DFT results

PS [C2/c] (at 3 GPa) was studied in r2SCAN+D3(BJ), where its a equals 9.231 Å, its unit-cell edge length b equals 8.612 Å, its unit cell dimension c equals 8.259 Å, its density ρ equals 2.625 g/cm3, its nearest-neighbor distance averaged over all atoms equals 2.096 Å and its mean bond length between the P site and its 2 nearest neighbours equals 2.101 Å. In the lab, PS (phase not stated) at ambient pressure shows a density of 2.22 g/cm³ (298 K).
Within PET-OMat-S (machine-learned potential), SmIr3B [Pm-3m] (+0.75% biaxial strain in the (001) plane) is found to have a total energy per atom referenced to zero strain of 2.200 meV per atom and a mean in-plane normal stress in the tension-positive convention of 2.988 GPa.
Ta2Sn2S7Se [P3m1] (at 1 GPa) was studied in HSE06+D3(BJ), where its electronic density of states near the Fermi level (within about 0.4 eV) equals 0.231 states/eV per atom.
SrSn2NiF8 [P2/m] was studied in SOGGA (remark: doubtful: it includes the strain energy of another functional's geometry), where its formation energy equals -2.39 eV per atom.